DFT results

Task: estimate the r2SCAN meta-GGA result for one impact of a neutral 5 eV F atom on m-HfO2(-111) fluorinated to 18.3 F atoms/nm² (incident along the normal, on a line that passes 1.14 Å from F 1.0 Å above the top and 1.30 Å from Hf 0.5 Å below the top, slab at 0 K) (remark: not checked against measurements; one trajectory, not a mean).
Answer: lasting energy change (of the relaxed slab holding the F and whatever left it, at rest, over the untouched slab and the free projectile) -1.00 eV

Task: estimate the r2SCAN+rVV10 on r2SCAN geometries result for one impact of a neutral 5 eV F atom on clean Si(100) surface with the p(2×2) buckled-dimer reconstruction (incident along the normal, on a line that passes 1.79 Å from Si at the top and 0.84 Å from Si 1.4 Å below the top, slab at 0 K) (remark: not checked against measurements; one trajectory, not a mean).
Answer: lasting energy change (of the relaxed slab holding the F and whatever left it, at rest, over the untouched slab and the free projectile) -0.97 eV